formula & space group & system & method & remark & result & experiment \\
\hline
trigonal carborundum (SiC) & P3m1, no. 156 & +2% uniaxial strain along [0001] & GW (G0W0@PBE) & - & calculated minimum direct band gap 3.787 eV & unstrained SiC (3C, F-43m): smallest direct gap = 6.0 eV (298 K) \\
cubic perovskite AgMgF$_{3}$ & - & - & DFT (r2SCAN) & - & calculated electronic band gap 2.61 eV & - \\
orthorhombic InGaPAs & I2$_{1}$2$_{1}$2$_{1}$, no. 24 & - & DFT (PBE) & - & ΔE$_{f}$ -0.30 eV/atom & - \\
tetragonal FeMnCdPb & P4mm, no. 99 & - & DFT (PBEsol) & - & crystallographic density D$_{x}$ 10.27 g/cm^3; mean nearest-neighbour distance 2.813 Å; unit-cell edge length a 3.416 Å; lattice parameter c 5.962 Å; average nearest-neighbor distance at the 14-coordinate Mn site 3.035 Å & - \\
orthorhombic TlAlPAs & Pmm2, no. 25 & - & PET-OMat-S (machine-learned potential) & - & volume 25.7 Å^3/atom & - \\
orthorhombic TlGaPAs & Pmm2, no. 25 & - & DFT (PBEsol) & - & volume 24.7 Å^3/atom & - \\
monoclinic VAl$_{3}$O$_{6}$ & Pc, no. 7 & - & DFT (r2SCAN) & - & largest single-site spin moment (m$_{max}$) 1.850 Bohr magnetons & - \\
rhombohedral CdZnO$_{2}$ & R3m, no. 160 & +3% biaxial strain in the (10-10) plane & DFT (PBE) & - & softest optical mode frequency at q = 0 (negative if unstable) 63.35 cm^-1 & - \\
trigonal HgZn$_{3}$Te$_{4}$ & P3m1, no. 156 & +1.5% biaxial strain in the (11-20) plane & Stillinger-Weber (force field) & - & strain energy 3.173 meV atom⁻¹; mean in-plane stress σ$_{∥}$ (positive = tensile) 1.119 GPa & - \\
orthorhombic K$_{2}$LiSb & Cmcm, no. 63 & - & DFT (PBE) & doubtful & one-third of the trace of the high-frequency dielectric tensor 6.810; n$_{avg}$ (long-wavelength limit, mean over directions) 2.610 & - \\
B2 lithium auride & - & +2% biaxial strain in the (111) plane & DFT (PBEsol) & - & calculated electronic band gap 0.00 eV & - \\
orthorhombic KAuTe$_{5}$ & Ibam, no. 72 & - & MACE-MPA-0+D3(BJ) (machine-learned potential) & doubtful: it relaxed to a cell whose proportions differ from the given one's by over 8% & ΔE$_{f}$ -0.21 eV/atom & - \\
trigonal Ge$_{2}$Au$_{2}$Te$_{5}$ & P-3m1, no. 164 & P-3m1 order with 14% unlike pairs & DFT (r2SCAN) & - & density of states N(E) averaged over approximately E$_{F}$ ± 0.4 eV 0.440 states/eV per atom & - \\
ZrMo3N4 & C2/m & - & DFT (r2SCAN) & - & density of states N(E) averaged over approximately E$_{F}$ ± 0.2 eV 0.482 states/eV per atom & - \\
monoclinic copper indium ditelluride (CuInTe$_{2}$) & C2/m, no. 12 & +1% biaxial strain in the (100) plane & DFT (PBE) & - & largest In–ligand distance in the first coordination shell 3.112 Å; strain along the (100) plane normal -1.007 % & - \\
hexagonal WAsI & P-6m2, no. 187 & - & DFT (PBE) & doubtful: it includes the strain energy of another functional's geometry & ΔE$_{f}$ 0.46 eV/atom & - \\